According to DFT-r2SCAN, the (101) face of SnPdSm in Pnma, orthorhombic has a vacuum work function of 3.19 eV.
According to r2SCAN+rVV10, the (110) face of Al3Cu2Ba in Cmcm, orthorhombic has a vacuum work function of 2.85 eV.
At the DFT-r2SCAN level, the (10-12) surface of Zr4Zn3 in P6/mmm shows a vacuum work function of 3.84 eV.
According to DFT-r2SCAN, the (20-1) surface of Dy2RuGe2 in C2/m has a vacuum work function of 2.90 eV.
According to DFT-r2SCAN, the (101) face of ordered W0.5Mo0.5Si2 in P4/mmm, tetragonal has a vacuum work function of 5.10 eV.
At the RPBE level, the (311) face of Al2ZnPt5 in Cmmm, orthorhombic shows a vacuum work function of 4.73 eV.
At the DFT-r2SCAN level, the (311) face of GaCuTi2 in P4/mmm, tetragonal shows a vacuum work function of 3.86 eV.
At the DFT-PBEsol level, the (101) face of Pd2YSi2 in I4/mmm, tetragonal shows a vacuum work function of 3.53 eV.
According to DFT-r2SCAN, the (311) face of Mg2Sc6N in Fm-3m, cubic has a vacuum work function of 3.26 eV.
At the DFT-r2SCAN level, the (10-11) face of GaHfPd2 in P6_3/mmc, hexagonal shows a vacuum work function of 3.89 eV.
According to DFT-r2SCAN, the (001) face of IrY3O in Cmcm, orthorhombic has a vacuum work function of 2.85 eV.
According to DFT-r2SCAN, the (100) face of InZn2Zr2 in P4/mbm, tetragonal has a vacuum work function of 3.84 eV.
According to DFT-r2SCAN, the (11-3) face of Zr4HfO in C2/c, monoclinic has a vacuum work function of 3.33 eV.
At the DFT-r2SCAN level, the (111) surface of Sc3TiNi4 in P4/mmm (no spin) shows a vacuum work function of 3.47 eV.
At the DFT-r2SCAN level, the (001) face of Ta5C4 in I4/m, tetragonal shows a vacuum work function of 3.63 eV.
According to DFT-r2SCAN, the (10-11) face of Tl4Ho5 in P6_3/mcm, hexagonal has a vacuum work function of 3.53 eV.
At the DFT-r2SCAN level, the (52-70) face of Zn6Ag6Mg in R-3, rhombohedral shows a vacuum work function of 4.42 eV.
According to DFT-r2SCAN, the (10-11) face of CdSc2O in R-3m, rhombohedral has a vacuum work function of 3.49 eV.
According to DFT-r2SCAN, the (10-10) face of Nb2GeN in P6_3/mmc, hexagonal has a vacuum work function of 3.91 eV.
According to r2SCAN+rVV10, the (001) surface of La4Bi2O in I4/mmm has a vacuum work function of 2.19 eV.
According to DFT-PBEsol, the (310) face of Sn2Cu4Sr in I4/mcm, tetragonal has a vacuum work function of 3.95 eV.
At the DFT-r2SCAN level, the (010) face of ordered Ta0.5Nb0.5 in Cmmm, orthorhombic shows a vacuum work function of 4.71 eV.
At the DFT-PBEsol level, the (102) face of WYC2 in Pnma, orthorhombic shows a vacuum work function of 3.46 eV.
At the DFT-r2SCAN level, the (212) face of Pt2NiFe in P4/mmm, tetragonal shows a vacuum work function of 4.82 eV.